Calculated properties

Formula & Case & Method & Remark & CBM depth below vacuum [eV] \\
\hline
WSeTe & 2D slab & LDA & doubtful & 4.1 \\
ordered InSe0.5S0.5 & 2D slab, two stacked monolayers, same orientation, selenium over hollow sites & LDA & doubtful & 5.2 \\
molybdenum ditelluride & 2D slab, two monolayers stacked with a 180° twist, tellurium over hollow sites & rev-vdW-DF2 & - & 4.0 \\
ScSbSe2Te & 2D slab & r²SCAN & doubtful & 3.9 \\
GaSe & sheet, two layers, turned 180°, Se over a hollow & rVV10 & - & 4.2 \\
BiSbSe2Te & 2D slab, bilayer, 180° twist, Se on top of Sb & PBE+D3 & - & 4.7 \\
BiSbSeTe2 & 2D slab, bilayer, 180° twist, Te on top of Se & LDA & doubtful & 5.4 \\
MoSeTe & sheet & HSE06@PBE & doubtful & 3.8 \\
molybdenum diselenide & 2D slab & r²SCAN & - & 3.8 \\
Bi2Te2S & sheet, two layers, parallel, Te over Te & r2SCAN+rVV10 & - & 4.5 \\
cadmium(II) iodide & 2D slab, bilayer, one layer rotated by 180°, I over deeper-lying I & PBE & - & 3.9 \\
gallium(II) telluride & 2D slab, bilayer, parallel stacking, Te over Ga & PBE+D3 & - & 4.0 \\